DFT results

- RuPSe in P21/c, at 3 GPa: hybrid DFT (HSE06) theoretical band-gap energy 0.96 eV
- YNiSb in F-43m: DFT-PBEsol theoretical band-gap energy 0.29 eV
- trigonal SnTa₂Te₈W in P3m1: DFT (LDA) theoretical band-gap energy 0.00 eV
- cubic C₄HfV₃ in Pm3̄m: PBEsol+DMFT theoretical band-gap energy 0.00 eV
- Hf2ZrSiO8 in I-42m, on the lattice of Hf2ZrGeO8: HISS theoretical band-gap energy 6.72 eV
- SnAuAgIn in I-4m2: AM05 theoretical band-gap energy 0.00 eV
- trigonal Br₆CsMgSb in P312, 1.5 GPa: hybrid DFT (HSE06) theoretical band-gap energy 3.67 eV
- NaBaSrO6I in F-43m: DFT (r2SCAN) theoretical band-gap energy 3.36 eV
- Cs3Ga3Sb2AsH3 in R3: hybrid DFT (HSE06) theoretical band-gap energy 1.37 eV
- hexagonal CNZr₂ in P6₃/mmc: hybrid DFT (HSE06) theoretical band-gap energy 0.00 eV
- monoclinic InPd₁₀Zn in C2/m: hybrid DFT (HSE06) theoretical band-gap energy 0.00 eV
- LaAsTe in P4/nmm: AM05 theoretical band-gap energy 0.00 eV
- trigonal ordered In₀.₂₅Ga₀.₇₅P₀.₇₅As₀.₂₅ in P3m1: HISS theoretical band-gap energy 1.85 eV
- orthorhombic CoPtRuV in Pmmm: HISS theoretical band-gap energy 0.00 eV
- rutile GeO2 in P42/mnm: GW (G0W0 from HSE06) theoretical band-gap energy 4.76 eV [measured: band gap 4.68 eV (rutile)]
- trigonal Os₃Ti₂Zr in P3̄m1: DFT-PBEsol theoretical band-gap energy 0.00 eV
- rhombohedral ordered Ag₃AuTe₀.₅Se₁.₅ in R3: hybrid DFT (HSE06) theoretical band-gap energy 0.75 eV
- monoclinic AuBi₃Cu in P2₁/m: hybrid DFT (HSE06) theoretical band-gap energy 0.00 eV
- orthorhombic GaMg in Cmcm: DFT-PBEsol theoretical band-gap energy 0.00 eV
- rhombohedral BiAlO3 in R3c: DD-RSH-CAM theoretical band-gap energy 4.80 eV
- orthorhombic MnPt₅ in Cmmm, biaxial ε∥ = -2%, (010) plane: hybrid DFT (HSE06) theoretical band-gap energy 0.00 eV
- tetragonal AsAu₄CuGa in P4/mmm: r2SCAN-L theoretical band-gap energy 0.00 eV
- GeGaAsSe in P3m1: r2SCANh theoretical band-gap energy 1.24 eV
- monoclinic Al₂GaMoSc₂ in C2/m, under +3.6% shear between [010] and [100]: hybrid DFT (HSE06) theoretical band-gap energy 0.00 eV